Computed values

1. GeSi2Y6Zn3 in #12: WC (remark: doubtful: it includes the strain energy of another functional's geometry) excess enthalpy over a mechanical mixture of P4/mmm Y2ZnSi and P4/mmm Y2ZnGe 0.276 meV atom⁻¹